Calculated properties

| compound | symmetry | method | electronic DOS in a window of about ±0.4 eV centered on the Fermi energy [states/eV per atom] | DOS spin polarization near EF [%] | largest local spin magnetic moment μ_spin [μ_B] |
|---|---|---|---|---|---|
| SmPtSn | P-62m | HSE06 | 0.573 | 57.54 | 5.221 |